Computed values

| Crystal | System | Functional | Remark | Binding energy (positive if bound) relative to interstitial F 4.2 Å into the amorphous Al2O3 (Fermi level at the VBM of amorphous InGaZnO4) [eV] | Binding energy (positive if bound) relative to interstitial F 4.2 Å into the amorphous Al2O3 (Fermi level at mid-gap of amorphous InGaZnO4) [eV] | Binding energy (positive if bound) relative to interstitial F 4.2 Å into the amorphous Al2O3 (Fermi level at the CBM of amorphous InGaZnO4) [eV] |
|---|---|---|---|---|---|---|
| F-decorated O vacancy near the interface of amorphous Al₂O₃ on amorphous InGaZnO₄ | z = 0.4 Å into amorphous Al₂O₃, with z = 0 at interface 2 | HSE | one site in one model; includes a wider rearrangement of the stack; an unsure charge correction; a lower structure may be missing; not checked against measurements | 1.26 | 1.26 | 1.26 |